Calculations on an extra Mo atom in amorphous Ta2O5 (charge +5, mean over cells) with r2SCAN+rVV10 on r2SCAN geometries (remark: not checked against measurements; a learned potential made the glass; a saddle is unconfirmed; a lower path may be missing) yield a migration barrier over 10 Å from the lowest-energy site of 3.89 eV.

With DD-PBE0 on r2SCAN geometries, we obtain for an extra Na atom in hydrogenated amorphous silicon carbide (SiC:H) with 42% H (charge +1, mean over cells) (remark: not checked against measurements; the glass is a bond-switching model) a migration barrier over 10 Å from the lowest-energy site of 0.73 eV.

Calculations on an extra K atom in amorphous Al3O3N (charge +1, mean over cells) with DD-PBE0 on r2SCAN geometries (remark: not checked against measurements; a learned potential made the glass; a lower path may be missing) yield a migration barrier over 10 Å from the lowest-energy site of 3.70 eV.

With DD-PBE0 on r2SCAN geometries, we obtain for an interstitial Ru atom in a-SiO2 with an OH:Si ratio of 1:6 (+1 charge state, average over supercells) (remark: not checked against measurements; the glass is a bond-switching model; an electronic state is unsure) a migration barrier over 10 Å from the lowest-energy site of 1.20 eV.